Ta2Pd (P4/nmm) / EAM (force field) / wavenumber of the lowest-lying optical phonon at the Brillouin zone centre (negative if imaginary): 71.91 cm^-1
monoclinic Al₄GaInSb₆ (Pm, #6), neutral Al-on-In antisite defect, 48-site supercell / GW (G0W0 from r2SCAN) / calculated width of the largest electronic gap close to EF: 1.434 eV / calculated energy gap between occupied and unoccupied states: 1.434 eV
tetragonal Ag₄Au (I4/m, #87) / PBEsol / cell volume per atom: 17 Å^3/atom
rhombohedral LiNbO₂ (R3m, #160), (11-20) face, d_slab = 5.8 Å / HISS+SOC / electron affinity (EA): 2.4 eV
monoclinic AgO₈P₃ (C2/m, #12), Pt on the Ag site, site fraction 1/4 / HSE06 / lattice constant a: 7.727 angstrom / b-axis length: 4.816 angstrom / c-axis lattice parameter: 8.464 angstrom / mean dopant-site bond length (CN = 2): 2.055 angstrom / atomic volume change ΔΩ/Ω0: 1.997 %
orthorhombic Cd₂SSe (Pmmn, #59), (010) face, d_slab = 11.0 Å / HISS / electron affinity (EA): 4.5 eV
MgYIr4 (F-43m), neutral Y-on-Ir antisite, 24-atom cell / r2SCAN+SOC / DOS within ~0.4 eV of EF: 0.699 states/eV per atom
SnHfBr6 (C2/m) / HSE06 / calculated band gap: 3.0 eV